According to r2SCAN+rVV10, monoclinic (P21/c) Hf0.5Zr0.5O2 with Y on 12.5% of the cation sites, Ti on 6.25% of the cation sites and compensating vacancies on 3.12% of the O sites (stress-free, one quasi-random Hf13Zr13Y4Ti2O62 cell) has a mean Born charge of yttrium of 3.98 e, a mean Born charge of hafnium of 5.12 e, a mean Born charge of zirconium of 5.20 e, a mean Born charge of titanium of 4.82 e and a mean Born charge of oxygen of -2.58 e.